Computed values

Ni2Pd3Au2O8 (space group P-1) by r2SCAN+U → V/N 13.8 Å3/atom
Mo2O5 (space group C2/c) by r2SCAN+U → V/N 11.6 Å3/atom
La₂UN₃ (space group Immm, No. 71) by r2SCAN meta-GGA → V/N 16.9 Å3/atom
ScAl₂ (space group P6₃/mmc, No. 194) by r2SCAN meta-GGA → V/N 18.0 Å3/atom
BaRhBi (space group P2₁3, No. 198) by r2SCAN+rVV10 → V/N 30.6 Å3/atom
Cd₂NiWO₆ (space group R3̄, No. 148) by r2SCAN+U → V/N 11.5 Å3/atom
BaCaP6 (space group P1) by r2SCAN meta-GGA → V/N 23.0 Å3/atom
NaGaS₂ (space group I4̄2d, No. 122) by r2SCAN+rVV10 → V/N 22.3 Å3/atom
K2AgCrCl6 (space group P-3m1) by r2SCAN+U+rVV10 → V/N 26.3 Å3/atom
YPtSi (space group Pnma) by DFT (PBEsol) → V/N 18.2 Å3/atom
SnAsTe₃ (space group R3m, No. 160) by r2SCAN+rVV10 → V/N 29.9 Å3/atom
MoSCl (space group F4̄3m, No. 216) by optB88-vdW → V/N 19.3 Å3/atom
FeRhS₄ (space group P2₁/c, No. 14) by r2SCAN meta-GGA → V/N 14.3 Å3/atom
CoNbCl₆ (space group P312, No. 149) by r2SCAN+U → V/N 26.3 Å3/atom
K2NaCuF6 (space group Fm-3m) by r2SCAN meta-GGA → V/N 13.7 Å3/atom
LiMgTiOsO₆ (space group R3, No. 146) by r2SCAN meta-GGA → V/N 10.1 Å3/atom
Sc₂Si₂B (space group Immm, No. 71) by r2SCAN meta-GGA → V/N 14.9 Å3/atom
RbLiAl₂Se₄ (space group P3₁, No. 144) by HSEsol → V/N 25.9 Å3/atom
Li₂CrCl₂F₂ (space group Fdd2, No. 43) by r2SCAN+U → V/N 15.8 Å3/atom
VMoCo2 (space group Fm-3m) by DFT (PBE) → V/N 12.9 Å3/atom
Co6BeP4 (space group P-6m2) by r2SCAN meta-GGA → V/N 11.1 Å3/atom
CrAsTe₃ (space group Pmc2₁, No. 26) by r2SCAN+rVV10 → V/N 27.6 Å3/atom
TiTaO₄ (space group I4₁md, No. 109) by r2SCAN+U → V/N 11.4 Å3/atom
NaMn₂O₄ (space group P2/m, No. 10) by r2SCAN+U → V/N 12.2 Å3/atom